Within r2SCAN+U, Mg2CoV2O8 (space group Cmce) is found to have a ΔHf of -2.49 eV atom⁻¹. Within r²SCAN, Ti6Sn2N (space group P-3m1, No. 164) is found to have a ΔHf of -0.77 eV atom⁻¹. CsDyMnS3 (space group Cmcm) was studied in r2SCAN+rVV10, where its ΔHf equals -1.84 eV atom⁻¹. Rh2TaSn (space group I4/mmm) was studied in r²SCAN, where its ΔHf equals -0.48 eV atom⁻¹. VIrSn (space group F-43m, No. 216) was studied in r²SCAN, where its ΔHf equals -0.40 eV atom⁻¹. Within r2SCAN+rVV10, Na2CaHgSb2 (space group Pmc21, No. 26) is found to have a ΔHf of -0.68 eV atom⁻¹. Within r²SCAN, TiPtSi (space group P-62m, No. 189) is found to have a ΔHf of -1.02 eV atom⁻¹. Within r²SCAN, Zr2O (space group Pnnm, No. 58) is found to have a ΔHf of -1.96 eV atom⁻¹. Within r²SCAN, Ca3Ag2Zn4 (space group C2/m, No. 12) is found to have a ΔHf of -0.28 eV atom⁻¹. Within r²SCAN, LiTb2CuO2Se2 (space group P-4m2, No. 115) is found to have a ΔHf of -2.45 eV atom⁻¹. Within r²SCAN, Ca3Cu11 (space group Immm, No. 71) is found to have a ΔHf of -0.05 eV atom⁻¹. Within r²SCAN, SrCuGe2 (space group Cmcm) is found to have a ΔHf of -0.46 eV atom⁻¹. Within r²SCAN, Ca8RuIn2 (space group C2/m, No. 12) is found to have a ΔHf of -0.21 eV atom⁻¹. BeGeCl4 (space group Cmcm) was studied in r2SCAN+rVV10, where its ΔHf equals -1.27 eV atom⁻¹. Co2PaReO8 (space group Cmmm, No. 65) was studied in r2SCAN+U, where its ΔHf equals -2.23 eV atom⁻¹. Sr2OSe (space group P21/c, No. 14) was studied in r2SCAN+rVV10, where its ΔHf equals -2.62 eV atom⁻¹.